ωB97M-V/C-PCM//B3LYP-D4 run on the aqueous cleavage of the Si-C bond of Si(OH)3-CH2SiH3 (a cluster model of SiC or SiCO) by water, no further explicit waters, etchant at 1 mol/L, an alternative to the lowest path found, dissociative path (remark: this method missed its lab check) finished: ΔG‡ at 25 °C (maximum rise in G from the reactants or any prior minimum) = 225.1 kJ mol⁻¹
PBE0-D3(BJ)/SMD//B3LYP-D4 run on HO2⁻ oxidation of the silicon–hydrogen bond of Si(OH)3-H in aqueous medium, extra explicit H2O: 3, etchant: 1 mol/L, reaction type: multistep oxidation (remark: this method missed its lab check) finished: ΔG‡ at 25 °C (maximum rise in G from the reactants or any prior minimum) = 54.4 kJ mol⁻¹, log10 k (Eyring, per bond, k in s⁻¹, 25 °C, 1 M etchant) = 3.3
ωB97M-V/C-PCM//B3LYP-D4 run on wet-etch step in which HF in water breaks the Si-Ge bond of the SiGe cluster model SiH2(GeH3)-GeH3, plus 3 explicit H2O, etchant conc. 1 M, proceeding associatively on a path other than the lowest found (remark: this method missed its lab check; ωB97M-V's barriers for Ge and SiGe are far above those from measured etch rates) finished: ΔG‡ at 25 °C (maximum rise in G from the reactants or any prior minimum) = 112.9 kJ mol⁻¹
ωB97M-V/SMD//B3LYP-D4 run on Si nitride Si-N scission by HCl (SiF3-NHSiH3 cluster, aqueous phase), associative route in 1 M pre-associated etchant with 3 extra explicit solvent waters, an alternative to the lowest-lying route located (remark: this method missed its lab check; ωB97M-V's Si-N barriers are far below those from measured etch rates) finished: ΔG‡ at 25 °C (maximum rise in G from the reactants or any prior minimum) = 63.8 kJ mol⁻¹
ωB97M-V/SMD//B3LYP-D4 run on SiON wet-etch step in which H3PO4 cleaves the Si-O bond of the model cluster Si(NHSiH3)(OSiH3)(OH)-OSiH3 in water, 3 extra explicit H2O, [etchant] = 1 M, associative pathway (remark: this method missed its lab check) finished: ΔG‡ at 25 °C (maximum rise in G from the reactants or any prior minimum) = 65.9 kJ mol⁻¹, log10 k (Eyring, per bond, k in s⁻¹, 25 °C, 1 M etchant) = 1.3, log10 of the dilute-limit bimolecular TST rate constant per bond in M⁻¹ s⁻¹ at 25 °C = 1.3
ωB97M-V/C-PCM//B3LYP-D4 run on aqueous oxidation of the Si-H bond of Si(OSiH3)2(SiH3)-H (a cluster model of silicon's native oxide) by H2O2, extra explicit H2O: 3, etchant: 1 mol/L, reaction type: multistep oxidation (remark: this method missed its lab check) finished: ΔG‡ at 25 °C (maximum rise in G from the reactants or any prior minimum) = 122.3 kJ mol⁻¹, log10 k (Eyring, per bond, k in s⁻¹, 25 °C, 1 M etchant) = -8.6
r2SCAN-D4/SMD//B3LYP-D4 run on wet-etch step in which HCl in water breaks the Si-O bond of the SiO2 cluster model Si(OH)2F-OSiH3, 3 further explicit waters, etchant at 1 mol/L, its parts already together, a second alternative to the lowest path found, associative path (remark: this method missed its lab check) finished: ΔG‡ at 25 °C (maximum rise in G from the reactants or any prior minimum) = 92.0 kJ mol⁻¹
PBE0-D3(BJ)/SMD//B3LYP-D4 run on aqueous oxidation of the Si-Si bond of Si(OH)-Si across the dimer of a nine-atom cage cut from Si(100) and capped with H (a cluster model of silicon) by peracetic acid, extra explicit H2O: 3, etchant: 1 mol/L, reaction type: multistep oxidation (remark: this method missed its lab check) finished: ΔG‡ at 25 °C (maximum rise in G from the reactants or any prior minimum) = 71.5 kJ mol⁻¹, log10 k (Eyring, per bond, k in s⁻¹, 25 °C, 1 M etchant) = 0.3
PBE0-D3(BJ)/SMD//B3LYP-D4 run on oxidation of the SiGe model compound Si(GeH3)(SiH3)(OH)–H at the Si–H bond with HO2⁻ in aqueous solution, extra explicit H2O: 3, etchant: 1 mol/L, reaction type: multistep oxidation (remark: this method missed its lab check) finished: ΔG‡ at 25 °C (maximum rise in G from the reactants or any prior minimum) = 55.1 kJ mol⁻¹, log10 k (Eyring, per bond, k in s⁻¹, 25 °C, 1 M etchant) = 3.1
PBE0-D3(BJ)/SMD//B3LYP-D4 run on reaction of H3PO4 with the SiF2O(SiH2O)2 ring (a cluster representing strained SiO2) in water that breaks the Si–O bond of SiF2-O, 3 extra explicit H2O, [etchant] = 1 M, associative pathway (remark: this method missed its lab check) finished: ΔG‡ at 25 °C (maximum rise in G from the reactants or any prior minimum) = 46.9 kJ mol⁻¹, log10 k (Eyring, per bond, k in s⁻¹, 25 °C, 1 M etchant) = 4.6
LC-ωPBE-D3(BJ)/SMD//B3LYP-D4 run on Si-O bond-breaking step in wet etching of SiO2 (modeled by the Si(OH)3-OSiF3 cluster) by liquid water, associative pathway in pure water, 3 extra explicit H2O (remark: this method missed its lab check) finished: ΔG‡ at 25 °C (maximum rise in G from the reactants or any prior minimum) = 76.5 kJ mol⁻¹, decadic logarithm of the Eyring–Polanyi rate per bond in s⁻¹ at 25 °C in neat water = -0.6
PBE0-D3(BJ)/SMD//B3LYP-D4 run on Si–O bond cleavage in Si(OH)2F-OSiH3 (a cluster model of SiO2) by aqueous F⁻ in the presence of NH4⁺, 3 extra explicit H2O, [preassociated etchant] = 1 M, associative mechanism (remark: this method missed its lab check) finished: ΔG‡ at 25 °C (maximum rise in G from the reactants or any prior minimum) = 60.5 kJ mol⁻¹, log10 of the per-bond transition state theory rate in s⁻¹ at 25 °C with 1 M preformed etchant complex = 2.2
DLPNO-CCSD(T)/CBS//B3LYP-D4 plus ωB97M-V/SMD solvation run on aqueous cleavage of the Si-O bond of Si(OH)F2-OH by OH⁻, plus 3 explicit H2O, etchant conc. 1 M, proceeding associatively on a path other than the lowest found (remark: this method missed its lab check) finished: ΔG‡ at 25 °C (maximum rise in G from the reactants or any prior minimum) = 81.7 kJ mol⁻¹
PBE0-D3(BJ)/SMD//B3LYP-D4 run on the aqueous oxidation of the Ge-Si bond of Ge(SiH3)(OH)2-SiH3 (a cluster model of SiGe) by H2SO5, 3 further explicit waters, etchant at 1 mol/L, its parts already together, multistep oxidation (remark: this method missed its lab check; a lower path may exist; ωB97M-V's barriers for Ge and SiGe are far above those from measured etch rates) finished: ΔG‡ at 25 °C (maximum rise in G from the reactants or any prior minimum) = 79.1 kJ mol⁻¹, log10 of the per-bond transition state theory rate in s⁻¹ at 25 °C with 1 M preformed etchant complex = -1.1
ωB97M-V/SMD//B3LYP-D4 run on aqueous-phase scission of the germanium–oxygen bond in Ge(OH)3-OGe(OH)3 (a molecular model for GeO2) by the Cl⁻ ion, 3 extra explicit H2O, [etchant] = 1 M, associative pathway (remark: this method missed its lab check) finished: ΔG‡ at 25 °C (maximum rise in G from the reactants or any prior minimum) = 71.4 kJ mol⁻¹, log10 k (Eyring, per bond, k in s⁻¹, 25 °C, 1 M etchant) = 0.3, log10 of the dilute-limit bimolecular TST rate constant per bond in M⁻¹ s⁻¹ at 25 °C = 0.4
ωB97M-V/SMD//B3LYP-D4 run on aqueous cleavage of the Sn-O bond of Sn(OH)3-OZn(OH)(H2O)2 (a cluster model of an oxide of In, Ga, Zn or Sn, such as IGZO or ITO) by HF2⁻, 3 additional explicit water molecules, 1 M etchant, alternative to the lowest pathway found, incoming group binds to the metal first (remark: this method missed its lab check; the metal has fewer neighbors than in many solids, so may react far more easily than its film; the metal may hold too few waters; ωB97M-V's barriers on metals are below measured ones; forms with a further bridge, which can be much lower, were left out) finished: ΔG‡ at 25 °C (maximum rise in G from the reactants or any prior minimum) = 70.7 kJ mol⁻¹
LC-ωPBE-D3(BJ)/SMD//B3LYP-D4 run on aqueous oxidation of the Si-H bond of SiH-H on an edge of a ten-atom cage cut from silicon and capped with H, as on a (100) face (a cluster model of silicon) by peracetic acid, 3 additional H2O treated explicitly, etchant at 1 mol dm⁻³, oxidation in one elementary step as an alternative to the lowest route found (remark: this method missed its lab check) finished: ΔG‡ at 25 °C (maximum rise in G from the reactants or any prior minimum) = 165.6 kJ mol⁻¹
r2SCAN-D4/SMD//B3LYP-D4 run on aqueous oxidation of the Si-Si bond of SiH(OH)-SiH2 in the ring SiH(OH)(SiH2)3 (a cluster model of amorphous silicon) by peracetic acid, extra explicit H2O: 3, etchant: 1 mol/L, reaction type: multistep oxidation (remark: this method missed its lab check) finished: ΔG‡ at 25 °C (maximum rise in G from the reactants or any prior minimum) = 46.9 kJ mol⁻¹, log10 k (Eyring, per bond, k in s⁻¹, 25 °C, 1 M etchant) = 4.6
ωB97M-V/C-PCM//B3LYP-D4 run on F⁻-mediated hydrolysis of the Si–Ge linkage in the SiGe model compound Si(GeH3)(OH)2-GeH3 under aqueous conditions, plus 3 explicit H2O, etchant conc. 1 M, proceeding associatively on a path other than the lowest found (remark: this method missed its lab check; ωB97M-V's barriers for Ge and SiGe are far above those from measured etch rates) finished: ΔG‡ at 25 °C (maximum rise in G from the reactants or any prior minimum) = 52.9 kJ mol⁻¹
r2SCAN-D4/SMD//B3LYP-D4 run on H3O⁺-assisted hydrolysis of GeH2(OH)–TeGeH3 (a cluster mimicking GeTe) at the Ge–Te bond in water, with 3 extra water molecules treated explicitly, 1 mol L⁻¹ etchant, direct pathway involving no adduct (remark: this method missed its lab check; probably too high, as the hydronium must stay beside the bond) finished: ΔG‡ at 25 °C (maximum rise in G from the reactants or any prior minimum) = 98.2 kJ mol⁻¹, log10 k (Eyring, per bond, k in s⁻¹, 25 °C, 1 M etchant) = -4.4
DLPNO-CCSD(T)/CBS//B3LYP-D4 plus ωB97M-V/SMD solvation run on Si–Si oxidation by ClO⁻(aq) in silicon modeled as the Si(SiH3)F2-SiH3 cluster, 1 M etchant, 3 extra explicit solvent waters, competing path to the lowest found, oxidation in multiple steps (remark: this method missed its lab check) finished: ΔG‡ at 25 °C (maximum rise in G from the reactants or any prior minimum) = 52.9 kJ mol⁻¹
r2SCAN-D4/SMD//B3LYP-D4 run on H3O⁺-assisted Si–O bond scission by HF in the gallium silicate cluster Si(OH)3-OGa(OH)2(H2O) in water, associative route in 1 M pre-associated etchant with 3 extra explicit solvent waters, an alternative to the lowest-lying route located (remark: this method missed its lab check; the metal has fewer neighbors than in many solids, so may react far more easily than its film; the metal may hold too few waters; forms with a further bridge, which can be much lower, were left out) finished: ΔG‡ at 25 °C (maximum rise in G from the reactants or any prior minimum) = 50.8 kJ mol⁻¹
PBE0-D3(BJ)/SMD//B3LYP-D4 run on H2F3⁻-induced Si–Si cleavage of Si(SiH3)2(OH)-SiH3 in water (cluster model for Si), plus 3 explicit H2O, etchant conc. 1 M, proceeding associatively on a path other than the lowest found (remark: this method missed its lab check) finished: ΔG‡ at 25 °C (maximum rise in G from the reactants or any prior minimum) = 93.9 kJ mol⁻¹
ωB97M-V/SMD//B3LYP-D4 run on aqueous cleavage of the B-O bond of [B(OH)3-OSiH3]⁻ (a cluster model of borosilicate glass) by H3PO4, extra explicit H2O: 3, etchant: 1 mol/L, mechanism: dissociative (remark: this method missed its lab check) finished: ΔG‡ at 25 °C (maximum rise in G from the reactants or any prior minimum) = 35.8 kJ mol⁻¹, log10 k (Eyring, per bond, k in s⁻¹, 25 °C, 1 M etchant) = 6.5